[rev-vdW-DF2] SiH4 adsorbed on CsCl-type RuSi(110), Ru/Si termination, Cl precoverage 8.2 nm⁻², cell cross-section 0.97 nm^2 (remark: the surface itself rearranges; the layer has a lower arrangement that the search missed; the search may have missed a lower arrangement of the layer): shortest interfacial Si–Ru bond, adsorbate Si to surface Ru = 2.50 Å, shortest interfacial H–Ru bond, adsorbate H to surface Ru = 1.67 Å, largest Si-H bond length inside the adsorbate = 1.75 Å